With B3LYP, we obtain for F (space group Cmce) (at 8 GPa) a computed bandgap of 6.21 eV.
With DFT (r2SCAN), we obtain for monoclinic Ir2NiCu2Al5 (space group Cm) (-1.5% biaxial strain in the (010) plane) a lattice parameter a of 11.78 Å, a lattice constant b of 4.174 Å, a length of lattice vector c of 6.776 Å, a mass per unit volume of 8.408 g/cm^3, a ⟨d_NN⟩ of 2.432 Å and a minimum first-shell coordination distance d_min of Cu of 2.433 Å.
Calculations on orthorhombic Zr4VMo5Ir2 (space group Amm2) (+2.4% shear strain between [100] and [001]) with DFT (r2SCAN) yield a density of states within about 0.4 eV of the Fermi energy of 0.761 states/eV per atom, an E(ε) − E(0) of 2.027 meV atom⁻¹ and a shear stress σ_s of 1.539 GPa.
With hybrid DFT (HSE06), we obtain for orthorhombic AlO (space group Imm2) (-1% biaxial strain in the (010) plane) a lattice parameter a of 2.924 Å, a lattice constant b of 8.341 Å, a length of lattice vector c of 4.721 Å, a mass per unit volume of 2.480 g/cm^3, a ⟨d_NN⟩ of 1.801 Å and a minimum first-shell coordination distance d_min of Al of 1.801 Å.
Calculations on monoclinic C6H9N3S2 (space group P2_1) with DFT (LDA) (remark: doubtful: it includes the strain energy of another functional's geometry) yield an enthalpy of formation of -0.18 eV per atom.
With DFT (r2SCAN), we obtain for rhombohedral Sc2YAlO6 (space group R-3) (remark: doubtful) an orientationally averaged effective hole mass (harmonic average) of 1.486 m_e.
Calculations on Mg2Cd2ZnTe5 (space group Imm2) with AK13 yield an average electron effective mass of 0.27 m_e.
With hybrid DFT (HSE06), we obtain for tetragonal Zr2CoNiSb2 (space group P-4m2) a density of states within about 0.2 eV of the Fermi energy of 0.302 states/eV per atom.
With PET-OMat-S (machine-learned potential), we obtain for trigonal Ti3MoGe2 (space group P-3m1) an enthalpy of formation of -0.48 eV per atom.
Calculations on monoclinic C6H2F4O2 (space group P2_1/c) (+3% biaxial strain in the (010) plane, other dimensions held) with DFT (LDA) yield an average electron effective mass of 0.76 m_e.
Calculations on orthorhombic PbAg2GeO4 (space group I222) with SCAN yield a computed bandgap of 0.89 eV.
Calculations on MgAl2Se4 (space group Ima2) (C2 order) with DFT (r2SCAN) yield an orientationally averaged effective hole mass (harmonic average) of 0.848 m_e and an E − E(P-42m ordering) of 31.04 meV atom⁻¹.
Calculations on Hf8W (space group I4/mmm) with DFT (r2SCAN) yield an enthalpy of formation of 0.17 eV per atom.
With DFT-PBEsol, we obtain for monoclinic Ru3Ni2Al5 (space group P2/m) a V/N of 12.6 Å³ per atom.
Calculations on orthorhombic SbAl4PAs4 (space group Imm2) with GFN1-xTB (tight binding) yield a V/N of 23.0 Å³ per atom.
Calculations on trigonal SnPt2SSe5 (space group P3m1) (+2% biaxial strain in the (0001) plane) with r2SCAN+D3(BJ) yield a perpendicular strain ε_⊥ along the (0001) normal of -3.524 %.